DFT results

Within r2SCAN+rVV10, the reaction C5H14NSi* + H2O → SiMe3(NMe2) + OH* at a full inhibitor layer of (dimethylamino)trimethylsilane (bound by SiMe3(NMe2) → SiC5H14N* + ½ H2; 1.9 per nm²) on clean Ru(0001) surface (1.57 nm² cell) is found to have an atoms-in-molecules (AIM) charge of the reacting C atom at the transition state of -1.17 e, an atoms-in-molecules (AIM) charge of the reacting N atom at the transition state of -1.39 e, an atoms-in-molecules (AIM) charge of the reacting O atom at the transition state of -1.14 e and an atoms-in-molecules (AIM) charge of the reacting H atom at the transition state of 0.44 e. Within r2SCAN+rVV10, the reaction Hf(NMe2)4 → C8H23HfN4* + H* (by C-H scission; Hf(NMe2)4 = tetrakis(dimethylamido)hafnium) at a full inhibitor layer of (diethylamino)trimethylsilane (bound by SiMe3(NEt2) → SiC7H18N* + ½ H2; 2.0 per nm²) on clean W(110) surface (1.48 nm² cell) (remark: an unconfirmed saddle; the inhibitors move aside, over an unknown barrier) is found to have an atoms-in-molecules (AIM) charge of the reacting C atom at the transition state of 0.24 e and an atoms-in-molecules (AIM) charge of the reacting H atom at the transition state of -0.23 e. The reaction SiH4(g) → SiH3* + H* (dissociative adsorption; SiH3 goes to the C atom and H to the Si atom) at two bonded surface atoms (bare Si and bare C) on otherwise H-covered 4H-SiC(11-20) (1.07 nm² cell) was studied in r2SCAN+rVV10, where its Bader partial charge of the reacting carbon atom at the transition state equals -2.77 e and its Bader partial charge of the reacting hydrogen atom at the transition state equals -0.78 e. Within r2SCAN+rVV10, the reaction AlMe2(OiPr) → C5H12AlO* + H* (by C-H scission; AlMe2(OiPr) = isopropoxodimethylaluminium) on bare Cu(111) (0.88 nm² cell) is found to have an atoms-in-molecules (AIM) charge of the reacting C atom at the transition state of 0.80 e and an atoms-in-molecules (AIM) charge of the reacting H atom at the transition state of -0.26 e.